DFT results

1. hydroxylated wurtzite ZnO(0001), with 5.6 bridging OH per nm², reaction O-[C3H9Si]* + Ru(EtCp)2 → O-Ru(EtCp)* + [C3H9Si]EtCp (Ru(EtCp)2 = bis(ethylcyclopentadienyl)ruthenium) at a full inhibitor layer of (dimethylamino)trimethylsilane (bound by SiMe3(NMe2) + H* → SiC3H9* + C2H7N; 2.8 per nm²), 1.44 nm² cell, gas at 10 Pa: transition-state theory on r²SCAN+rVV10 (remark: not checked against measurements; from a constrained structure, not a true saddle; the final products' energy is unknown; the polar slab has an unscreened field; with estimated vibrations) log10 of the net rate per site in s⁻¹, ignoring competing reactions (150 °C) -65.9, log10 of the net rate per site in s⁻¹, ignoring competing reactions (250 °C) -53.5, log10 of the net rate per site in s⁻¹, ignoring competing reactions (350 °C) -45.0
2. bare (110) face of molybdenum, reaction Mo(CO)6 → Mo(CO)5* + CO* at a full inhibitor layer of acetic acid (bound by AcOH → C2H3O* + O* + ½ H2; 3.9 per nm²), less one molecule per cell,, 1.54 nm² supercell, gas pressure 10 Pa: transition-state theory on optB88-vdW//r²SCAN+rVV10 (remark: not checked against measurements; from a constrained structure, not a true saddle; no saddle was found; the product can fall back, so it assumes a further step that takes 1 s; with estimated vibrations) log10 of the net rate per site in s⁻¹, ignoring competing reactions (150 °C) 3.2, log10 of the net rate per site in s⁻¹, ignoring competing reactions (250 °C) -0.3, log10 of the net rate per site in s⁻¹, ignoring competing reactions (350 °C) -2.7
3. amorphous Si$_{3}$N$_{4}$ film surface with NH$_{2}$ and NH site densities of 4.3 and 4.3 nm⁻², respectively, reaction [C5H7O2]* + Ru(cymene)(chd) → [C5H7O2]Ru(cymene)* + chd (Ru(cymene)(chd) = (1,3-cyclohexadiene)(p-cymene)ruthenium) at a full inhibitor layer of acetylacetone (enol) (bound by Hacac + NH2* → C5H7O2* + NH3; 3.4 per nm²), 1.16 nm² supercell, gas pressure 10 Pa: transition-state theory on rev-vdW-DF2//r²SCAN+rVV10 (remark: not checked against measurements; its edge-sharing tetrahedra may be unusually reactive; no saddle was found; one patch of a glass that a learned potential made; the products lie above the transition state; the slab has a lower form; with estimated vibrations) log10 of the net rate per site in s⁻¹, ignoring competing reactions (150 °C) -22.8, log10 of the net rate per site in s⁻¹, ignoring competing reactions (250 °C) -18.1, log10 of the net rate per site in s⁻¹, ignoring competing reactions (350 °C) -15.0
4. bare (0001) face of ruthenium, reaction Ru(tmm)(CO)3 → Ru(tmm)(CO)3* (between the inhibitors; Ru(tmm)(CO)3 = tricarbonyl(trimethylenemethane)ruthenium) at a full inhibitor layer of acetone (bound by acetone → C3H5O* + ½ H2; 4.4 per nm²), less one molecule per cell,, 1.57 nm² supercell, gas pressure 10 Pa: transition-state theory on r²SCAN+rVV10 (remark: not checked against measurements; a lower path may exist; from a constrained structure, not a true saddle; the inhibitors move aside, over an unknown barrier; the top may be a constrained point on the way into the layer; with estimated vibrations) log10 of the net rate per site in s⁻¹, ignoring competing reactions (150 °C) -0.4, log10 of the net rate per site in s⁻¹, ignoring competing reactions (250 °C) -0.5, log10 of the net rate per site in s⁻¹, ignoring competing reactions (350 °C) -0.5
5. bare (110) face of tungsten, reaction C6H5S* + H2O → PhSH + OH* at a full inhibitor layer of benzenethiol (bound by PhSH → C6H5S* + ½ H2; 2.0 per nm²), 1.48 nm² supercell, gas pressure 10 Pa: transition-state theory on optB88-vdW//r²SCAN+rVV10 (remark: r2SCAN+rVV10 missed its lab check on layers' densities and losses; the loss may only thin the layer) log10 of the net rate per site in s⁻¹, ignoring competing reactions (150 °C) -27.2, log10 of the net rate per site in s⁻¹, ignoring competing reactions (250 °C) -20.5, log10 of the net rate per site in s⁻¹, ignoring competing reactions (350 °C) -16.0, log10 of the net rate per site in s⁻¹, ignoring competing reactions (450 °C) -12.7
6. a-MoO$_{3}$ with 4.1 OH/nm² (Mo native oxide model), reaction [C5H4N]H* + Ru(EtCp)2 → [C5H4N]Ru(EtCp)* + EtCpH (Ru(EtCp)2 = bis(ethylcyclopentadienyl)ruthenium) at a full inhibitor layer of pyridine (bound by pyridine → C5H4N* + H*; 2.0 per nm²), less one molecule per cell,, 1.46 nm² supercell, gas pressure 10 Pa: transition-state theory on HSE06-D3(BJ)//r²SCAN+rVV10 (remark: not checked against measurements; a structure isn't fully relaxed; from a constrained structure, not a true saddle; one patch of a glass that a learned potential made; the separated products may be too high; with estimated vibrations) log10 of the net rate per site in s⁻¹, ignoring competing reactions (150 °C) -32.3, log10 of the net rate per site in s⁻¹, ignoring competing reactions (250 °C) -26.3, log10 of the net rate per site in s⁻¹, ignoring competing reactions (350 °C) -22.3
7. bare (111) face of copper, reaction HfCp(OMe)3 → Hf(C5H5)(OMe)2* + OMe* (HfCp(OMe)3 = (cyclopentadienyl)trimethoxohafnium) at a full inhibitor layer of butanethiol (bound by BuSH → C4H9S* + ½ H2; 6.1 per nm²), 1.48 nm² supercell, gas pressure 10 Pa: transition-state theory on r²SCAN+rVV10 (remark: not checked against measurements; a surface atom is drawn up, over an unknown barrier; from a constrained structure, not a true saddle; the final products' energy is unknown; with estimated vibrations) log10 of the net rate per site in s⁻¹, ignoring competing reactions (150 °C) -48.7, log10 of the net rate per site in s⁻¹, ignoring competing reactions (250 °C) -40.2, log10 of the net rate per site in s⁻¹, ignoring competing reactions (350 °C) -34.4
8. clean TiN(100), reaction Mo(cht)(CO)3 → Mo(cht)(CO)2* + CO* (and then CO leaves to the gas; Mo(cht)(CO)3 = tricarbonyl(cycloheptatriene)molybdenum) at a full inhibitor layer of ethanol (bound by EtOH → C2H5O* + ½ H2; 6.7 per nm²), less one molecule per cell,, 1.78 nm² supercell, gas pressure 10 Pa: transition-state theory on r²SCAN+rVV10 (remark: not checked against measurements; from a constrained structure, not a true saddle; with estimated vibrations) log10 of the net rate per site in s⁻¹, ignoring competing reactions (150 °C) -15.7, log10 of the net rate per site in s⁻¹, ignoring competing reactions (250 °C) -13.2, log10 of the net rate per site in s⁻¹, ignoring competing reactions (350 °C) -11.6
9. a-HfO$_{2}$ slab with 6.7 surface OH per nm², reaction O-H* + HfCp(OMe)3 → O-Hf(C5H5)(OMe)2* + MeOH (HfCp(OMe)3 = (cyclopentadienyl)trimethoxohafnium) at a full inhibitor layer of (dimethylamino)trimethylsilane (bound by SiMe3(NMe2) + H* → SiC3H9* + C2H7N; 2.5 per nm²), 1.19 nm² supercell, gas pressure 10 Pa: transition-state theory on optB88-vdW//r²SCAN+rVV10 (remark: not checked against measurements; one patch of a glass that a learned potential made; with estimated vibrations) log10 of the net rate per site in s⁻¹, ignoring competing reactions (150 °C) -8.0, log10 of the net rate per site in s⁻¹, ignoring competing reactions (250 °C) -7.9, log10 of the net rate per site in s⁻¹, ignoring competing reactions (350 °C) -7.8
10. a-SiO$_{2}$ slab with 4.1 surface OH per nm², reaction O-H* + Al(iBu)3 → O-Al(iBu)2* + isobutane (Al(iBu)3 = triisobutylaluminium) at a full inhibitor layer of (dimethylamino)trimethylsilane (bound by SiMe3(NMe2) + H* → SiC3H9* + C2H7N; 2.8 per nm²), 1.45 nm² supercell, gas pressure 10 Pa: transition-state theory on optB88-vdW//r²SCAN+rVV10 (remark: not checked against measurements; one patch of a glass that a learned potential made; the slab has a lower form; with estimated vibrations) log10 of the net rate per site in s⁻¹, ignoring competing reactions (150 °C) -12.8, log10 of the net rate per site in s⁻¹, ignoring competing reactions (250 °C) -11.1, log10 of the net rate per site in s⁻¹, ignoring competing reactions (350 °C) -9.9
11. amorphous Al2O3 with 7.2 OH per nm², carrying the product of O-H* + MoO2Br2 → O-MoO2Br* + HBr, reaction MoO2Br* + H2 → MoHO2* + HBr, 1.11 nm² cell, gas at 10 Pa: transition-state theory on HSE06-D3(BJ)//r²SCAN+rVV10 (remark: not checked against measurements; one patch of a glass that a learned potential made; the slab has a lower form) log10 of the net rate per site in s⁻¹, ignoring competing reactions (150 °C) -15.7, log10 of the net rate per site in s⁻¹, ignoring competing reactions (250 °C) -12.2, log10 of the net rate per site in s⁻¹, ignoring competing reactions (350 °C) -9.8, log10 of the net rate per site in s⁻¹, ignoring competing reactions (450 °C) -8.1
12. a-Ta$_{2}$O$_{5}$ slab with 4.7 surface OH per nm², reaction O-H* + Ru(PhEt)(Et-chd) → O-Ru(Et-chd)(PhEt·H)* (Ru(PhEt)(Et-chd) = (1-ethyl-1,4-cyclohexadiene)(ethylbenzene)ruthenium), 1.27 nm² supercell, gas pressure 10 Pa: transition-state theory on r²SCAN+rVV10 (remark: this method missed its lab check on sticking probabilities; a lower path may exist; one patch of a glass that a learned potential made; the path runs on past a lower product; the product can fall back, so it assumes a further step that takes 1 s; the slab has a lower form; with estimated vibrations) log10 of the net rate per site in s⁻¹, ignoring competing reactions (150 °C) -8.7, log10 of the net rate per site in s⁻¹, ignoring competing reactions (250 °C) -8.9, log10 of the net rate per site in s⁻¹, ignoring competing reactions (350 °C) -10.1, log10 of the net rate per site in s⁻¹, ignoring competing reactions (450 °C) -11.0